[HSE06//r2SCAN+rVV10] H-covered InP(110) at a coverage of 5.4 H atoms/nm², starting from the clean surface, reaction H(g) → H(surface), surface area of 1.47 nm² per cell (remark: r2SCAN+rVV10 missed its lab check on metals): mean reaction energy (from zero up to this coverage) = -2.47 eV
[r2SCAN ΔSCF] amorphous-phase InGaZnO4, O atom (of a hydroxyl; neighbours Zn at 1.92 Å (which has 3 O), Zn at 2.15 Å (5 O), In at 2.18 Å (7 O); H at 0.989 Å; 0.99 Å from the defect) at interstitial H (charge -1; as a hydroxyl; nearest metals Zn at 2.5 Å, Zn at 2.6 Å, In at 2.6 Å, In at 2.8 Å and Ga at 2.9 Å) (remark: a learned potential made the glass; metals trap two of the electrons, and in HSE06 such forms are almost never as stable as charge +1; includes a lasting rearrangement of the glass; without the cell's charged background, about 0.2 eV higher per unit of positive charge): core-level O 1s binding-energy shift (relative to its element's mean in the defect-free film) = 0.65 eV
[HSE06+D3(BJ)//r2SCAN+rVV10] Au_4 on bare Ge(100)-p(2×2) featuring buckled surface dimers, no passivation, most stable structure located, not reacted with the substrate (remark: the same calculation in r2SCAN+rVV10 missed its lab check; rests on an intact structure that is metastable against reacting with the surface; the flat form isn't level): binding energy per atom against free atoms (positive if bound) = 3.06 eV, energy to split into adsorbed clusters of 2 and 2 atoms = 0.73 eV
[DD-r2SCAN + one-dimensional multiphonon theory with HSE06 coupling] Hf1 O2 [Pca2_1], F substituting for O (FO), O site, CN = 3 (Hf), d_avg = 2.10 Å, M = 0 μB (q = +1), 1 μB (q = 0) (remark: one charge is never the lowest (negative U); from an extrapolated curve; near or past the s-wave limit, so it only shows fast capture; such values missed their lab check badly, and real capture can be far faster): direct multiphonon capture cross-section at 300 K (electron capture at charge +1) = 2.8e-13 cm²
[HSE] an O vacancy holding two H in amorphous In-Ga-Zn oxide (In:Ga:Zn = 5:1:6) (remark: a learned potential made the glass; not checked against measurements; a larger cell would probably lower r2SCAN's barrier at some sites): standard deviation over sites of the lowest single-hop barrier (charge 0, from two H on metals to one H on metal and a hydroxyl) = 0.23 eV, standard deviation over sites of the lowest single-hop barrier (charge 0, from two H on metals to H2) = 0.19 eV
[r²SCAN] non-crystalline In–Ga–Zn oxide with [In]:[Ga]:[Zn] = 2:2:1, Ga atom (bonded to 5 O; 3.71 Å from the defect) at interstitial H (charge +1; as a hydroxyl; nearest metals Ga at 2.3 Å, Ga at 2.5 Å, Ga at 2.6 Å, In at 2.7 Å and In at 3.5 Å) (remark: such values missed their lab check; a learned potential made the glass; includes a lasting rearrangement of the glass; the sign means little, as η is near 1): quadrupole coupling C_Q of ⁷¹Ga = -8.3 MHz, field-gradient asymmetry η = 0.98
[B3LYP-D4/C-PCM] second transition state for Si–N bond breaking in SiBN wet etching by aqueous F⁻ (cluster model Si(OH)3-NHBH2), 3 further explicit waters, etchant at 1 mol/L, associative path; at this point: Si-N breaks and H transfer: Si-N distance (bond to the leaving group) = 2.736 Å, magnitude of the imaginary frequency = 144 cm-1
[RPBE//r2SCAN+rVV10] initially clean Al(111) after adsorption of 14.5 S atoms per nm², reaction S(g) → S(surface), surface area of 0.83 nm² per cell (remark: r2SCAN+rVV10 missed its lab check; a rebuilt layer, which a real surface needn't reach): mean reaction energy (from zero up to this coverage) = -4.43 eV
[optB88-vdW//r2SCAN+rVV10] bare (110) face of molybdenum, reaction MoOCl4 → MoOCl3* + Cl* at a full inhibitor layer of butanal (bound by butanal → C4H7O* + ½ H2; 5.9 per nm²), A = 1.54 nm² per cell (remark: not checked against measurements; an unconfirmed saddle; the inhibitors move aside, over an unknown barrier): transition-state energy (relative to the separated reactants) = 0.10 eV
[optB86b-vdW on r2SCAN geometries] N3 Ta4 [I4/mmm], vacancy-mediated migration of Cu, ordered alloy, substitutional on Ta sites and paired with V_Ta, chemical-potential limits at the pure elements or where vacancies form spontaneously, no competing phases considered (remark: the same calculation in r2SCAN missed its lab check; diffusion in real samples may be far faster): activation energy of diffusion with equilibrium vacancies (Ta-rich) = 4.59 eV, activation energy of diffusion with equilibrium vacancies (N-rich) = 3.80 eV
[HSE06 on r2SCAN geometries] non-crystalline In–Ga–Zn oxide with [In]:[Ga]:[Zn] = 4:1:1, In atom (bonded to 6 O; to 5 O without the defect; 3.63 Å from the defect) at interstitial H (charge -1; as H on metal; nearest metals In at 1.8 Å, In at 2.5 Å, In at 2.9 Å, Zn at 3.3 Å and Zn at 3.5 Å) (remark: such values missed their lab check, which had only other elements; a learned potential made the glass; usually not the lowest form at this charge; includes a lasting rearrangement of the glass): quadrupole coupling C_Q of ¹¹⁵In = -201 MHz
[r2SCAN+rVV10] bare (110) face of tungsten, full inhibitor layer of (3-aminopropyl)triethoxysilane (bound by APTES → SiC7H18NO2* + C2H5O*), inhibitor coverage 1.3 nm⁻² (molecules), 1.48 nm² cell: diameter of the widest opening once the most weakly held molecule is removed = 5.9 Å, fraction of the surface covered by the molecules' van der Waals spheres = 0.91, diameter of the widest opening = 1.2 Å, mean height of the molecules' top atoms above the surface = 5.8 Å
[ωB97M-V//ωB97X-D3(BJ)] gaseous MgO, name: magnesium monoxide (remark: spin-contaminated; not a one-electron transition, so may not be a spectrum's first strong band): change in the anion's energy on relaxing from the neutral's geometry = -0.05 eV
[HSE] alpha-Al2O3 [R-3c], N substituting for O next to C substituting for Al (NO–CAl), charge -1, spin 1/2, about C1 symmetry, nucleus: Al with 5 O at 1.87 to 1.99 Å and 1 N at 2.01 Å, 2.87 Å from the atom with the most spin (remark: this charge is never the stable one; the isotropic part lacks core polarization): isotropic ²⁷Al hyperfine coupling a = 38.9 MHz, axial ²⁷Al hyperfine coupling b (A∥ = a + 2b) = 3.04 MHz
[r2SCAN+rVV10] non-crystalline SiCN hydrogenated to 39 at.% H (cell formula Si36N22C28H54), reaction Si-H + HBr → Si-Br + H2 of one molecule with one Si-H bond, attack at Si bearing 1 H, 1 N and 2 C, leaving H attached to 1 Si, at one 1.5 Å bond selected for a low-energy TS (remark: this method missed its lab check on reaction energies; the glass is a bond-switching model): free energy of reaction (each gas at 1 bar, with the by-product removed to the gas, 25 °C) = -1.04 eV, free energy of reaction (each gas at 1 bar, with the by-product removed to the gas, 400 °C) = -0.95 eV, free energy of reaction (each gas at 1 bar, with the by-product removed to the gas, 900 °C) = -0.86 eV
[r²SCAN] non-crystalline In–Ga–Zn oxide with [In]:[Ga]:[Zn] = 1:3:2, Ga atom (bonded to 4 O at 1.81 to 1.86 Å), pristine, quenched model 4 (remark: such values missed their lab check; a learned potential made the glass): quadrupole coupling C_Q of ⁷¹Ga = 16.2 MHz, field-gradient asymmetry η = 0.35
[ωB97M-V//ωB97X-D3(BJ)] OH⁻ formation from gaseous B2(OH)4 by electron-induced ion-pair dissociation, leaving HOBB(OH)2⁺, parent molecule: tetrahydroxydiboron (remark: not checked against measurements; a structure keeps a stray imaginary mode): thermochemical threshold energy at 0 K = 10.65 eV
[r²SCAN] amorphous In-Ga mixed oxide with a molar In-to-Ga ratio of 1:1, O atom (bonded to 3 In and 1 Ga; 2.71 Å from the defect) at interstitial H (charge -1; as a hydroxyl; nearest metals In at 2.4 Å, In at 2.5 Å, Ga at 2.8 Å, In at 2.9 Å and In at 3.0 Å) (remark: not checked against measurements; a learned potential made the glass; it may ionize in a larger cell; metals trap two of the electrons, and in HSE06 such forms are almost never as stable as charge +1; includes a lasting rearrangement of the glass; without the cell's charged background, about 0.2 eV higher per unit of positive charge; with the core hole its sign may differ): initial-state O 1s binding-energy shift (relative to its element's mean in the defect-free film) = 0.27 eV, initial-state O 1s binding-energy shift (relative to the same atom without the defect) = 0.23 eV
[rev-vdW-DF2] cyclo[C(CH3)CH2CH2CH2CH] adsorbed on Sc/Si-terminated ScSi(010) (axes c < a < b) (remark: this method missed its lab check on binding energies; the program warned about an electronic state): harmonic free energy of adsorption at 10 Pa (200 °C) = 0.39 eV, harmonic free energy of adsorption at 10 Pa (300 °C) = 0.65 eV, harmonic free energy of adsorption at 10 Pa (400 °C) = 0.90 eV
[a collision-limit estimate on ωB97M-V//PBE0-D3(BJ)] gas-phase reaction SiH3(OCH2CF3) → SiH3 + OCH2CF3 (remark: not checked against measurements): log10 of an upper bound on the high-pressure rate constant in s⁻¹ (200 °C) = -32.5, log10 of an upper bound on the high-pressure rate constant in s⁻¹ (300 °C) = -23.5, log10 of an upper bound on the high-pressure rate constant in s⁻¹ (400 °C) = -17.2
[PW6B95-D3(BJ)//ωB97X-D3(BJ)] gas-phase conversion of TaF5 to Ta(HCOO)F4 via protonolysis by HCOOH with release of HF (remark: the same calculation in ωB97M-V missed its lab check on transition metals' reaction enthalpies): reaction enthalpy at 298 K = 0.6 kJ/mol
[B2GP-PLYP-D3(BJ)//ωB97X-D3(BJ)] gas-phase dissociative electron attachment e⁻ + MgCl(OMe) → Mg(OMe)⁻ + Cl (remark: not checked against measurements): thermochemical threshold energy at 0 K = 3.62 eV
[transition-state theory on RPBE//r2SCAN+rVV10] Cl-covered Si0.5Ge0.5(001)-2×1, strained to the lattice of Si (−2.0%), reaction SiH4(g) + Cl* → H* + SiH3Cl(g) (exchange with a surface group; the two bonds swap partners) at a surface Si atom, 2.36 nm² cell (remark: not checked against measurements; one random arrangement of the alloy): log10 of the rate of crossing the barrier in s⁻¹ (from the gas at 1 Torr, per free site, 400 °C) = -13.0, log10 of the rate of crossing the barrier in s⁻¹ (from the gas at 1 Torr, per free site, 600 °C) = -9.3, log10 of the rate of crossing the barrier in s⁻¹ (from the gas at 1 Torr, per free site, 800 °C) = -6.9, log10 of the rate of crossing the barrier in s⁻¹ (from the gas at 1 Torr, per free site, 1000 °C) = -5.2
[PBE0-D3(BJ)/SMD//B3LYP-D4] breaking of the Al-O bond in a cluster model of Al2O3, Al(OH)2(H2O)-OAl(OH)2(H2O), on reaction with Cl⁻ in the aqueous phase, 3 additional explicit water molecules, 1 M etchant, pathway in which the metal first binds the incoming group (remark: this method missed its lab check; the metal has fewer neighbors than in many solids, so may react far more easily than its film; the metal may hold too few waters; ωB97M-V's barriers on metals are below measured ones; forms with a further bridge, which can be much lower, were left out): Gibbs energy barrier at 25 °C (largest rise from the reactants or any minimum reached first) = 47.5 kJ/mol, log10 of the Eyring rate per bond in s⁻¹ (25 °C, 1 mol/L of etchant) = 4.5